r²SCAN predicts that monoclinic Ag2BaF8Ge (space group P2/m, No. 10) has a splitting of the top two valence bands of 0.35 eV.